Q: What does r2SCAN+rVV10 give for AgTe8V4 (F-43m, no. 216)?
A: The number of electrons in occupied 5p states per Te atom is 4.4 and the Te 5p-band center vs. E_F (occupied states) is -2.78 eV.

Q: What does DFT-r2SCAN give for Co2Ga4RuY (R-3m, no. 166)?
A: The number of electrons in occupied 4s states per Ga atom is 1.1, the Ga 4s-band center vs. E_F (occupied states) is -7.03 eV, the number of electrons in occupied 4p states per Ga atom is 2.2 and the Ga 4p-band center vs. E_F (occupied states) is -3.53 eV.

Task: estimate the DFT-r2SCAN result for CLa5Pb3 (P6_3/mcm, no. 193).
Answer: number of electrons in occupied 5d states per La atom 1.9, number of electrons in occupied 4f states per La atom 0.2, La 4f-band center vs. E_F (occupied states) -1.06 eV, number of electrons in occupied 6s states per Pb atom 1.5, Pb 6s-band center vs. E_F (occupied states) -8.18 eV and number of electrons in occupied 6p states per Pb atom 2.9

Q: What does DFT-r2SCAN give for Au2GaZr (Fm-3m, no. 225)?
A: The number of electrons in occupied 5d states per Au atom is 9.5, the Au 5d-band center vs. E_F (occupied states) is -5.61 eV, the number of electrons in occupied 4d states per Zr atom is 3.1, the Zr 4d-band center vs. E_F (occupied states) is -3.32 eV, the number of electrons in occupied 4s states per Ga atom is 1.3 and the Ga 4s-band center vs. E_F (occupied states) is -7.22 eV.

Task: estimate the r2SCAN+U result for Cl6NpTiTl (P-31c, no. 163).
Answer: number of electrons in occupied 3d states per Ti atom 2.6, centre of gravity of the occupied Ti 3d states with respect to the top of the valence band -1.20 eV, number of electrons in occupied 3p states per Cl atom 5.4 and centre of gravity of the occupied Cl 3p states with respect to the top of the valence band -4.09 eV

Task: estimate the DFT-r2SCAN result for Nb2SnC (niobium tin carbide) (C2/m, no. 12).
Answer: number of electrons in occupied 4d states per Nb atom 4.1, Nb 4d-band center vs. E_F (occupied states) -3.16 eV, number of electrons in occupied 5s states per Sn atom 1.4, Sn 5s-band center vs. E_F (occupied states) -7.75 eV, number of electrons in occupied 5p states per Sn atom 2.6 and Sn 5p-band center vs. E_F (occupied states) -3.60 eV

Task: estimate the r2SCAN+rVV10 result for Rb4BeSb2 (R-3m).
Answer: number of electrons in occupied 4p states per Rb atom 6.0, centre of gravity of the occupied Rb 4p states with respect to the top of the valence band -11.87 eV, number of electrons in occupied 5s states per Sb atom 1.6, centre of gravity of the occupied Sb 5s states with respect to the top of the valence band -7.87 eV, number of electrons in occupied 5p states per Sb atom 4.4 and centre of gravity of the occupied Sb 5p states with respect to the top of the valence band -0.79 eV

Q: What does DFT-r2SCAN give for Hf5Ru6Zn (Immm)?
A: The number of electrons in occupied 5d states per Hf atom is 2.9, the Hf 5d-band center vs. E_F (occupied states) is -2.64 eV, the number of electrons in occupied 4d states per Ru atom is 7.5, the Ru 4d-band center vs. E_F (occupied states) is -2.25 eV, the number of electrons in occupied 3d states per Zn atom is 10 and the Zn 3d-band center vs. E_F (occupied states) is -6.68 eV.

Task: estimate the DFT-r2SCAN result for CuMgP (F-43m, no. 216).
Answer: number of electrons in occupied 3d states per Cu atom 9.8, centre of gravity of the occupied Cu 3d states with respect to the top of the valence band -2.92 eV, number of electrons in occupied 3p states per P atom 4.8 and centre of gravity of the occupied P 3p states with respect to the top of the valence band -3.84 eV

Q: What does DFT-r2SCAN give for Ac2IrMgO6 (P2_1/c, no. 14)?
A: The number of electrons in occupied 6d states per Ac atom is 1.1, the Ac 6d-band center vs. E_F (occupied states) is -4.33 eV, the number of electrons in occupied 5f states per Ac atom is 0.4, the Ac 5f-band center vs. E_F (occupied states) is -3.96 eV, the number of electrons in occupied 5d states per Ir atom is 6.6 and the Ir 5d-band center vs. E_F (occupied states) is -3.65 eV.

Q: What does DFT-r2SCAN give for O6SrWZr (P-31c, no. 163)?
A: The number of electrons in occupied 4d states per Zr atom is 1.7, the centre of gravity of the occupied Zr 4d states with respect to the top of the valence band is -2.86 eV, the number of electrons in occupied 5d states per W atom is 3.0, the centre of gravity of the occupied W 5d states with respect to the top of the valence band is -3.95 eV, the number of electrons in occupied 2p states per O atom is 4.9 and the centre of gravity of the occupied O 2p states with respect to the top of the valence band is -1.83 eV.

Task: estimate the DFT-r2SCAN result for CoNi2Se4 (P-1, no. 2).
Answer: number of electrons in occupied 3d states per Ni atom 8.7, Ni 3d-band center vs. E_F (occupied states) -2.38 eV, number of electrons in occupied 3d states per Co atom 7.8, Co 3d-band center vs. E_F (occupied states) -1.94 eV, number of electrons in occupied 4p states per Se atom 4.4 and Se 4p-band center vs. E_F (occupied states) -4.16 eV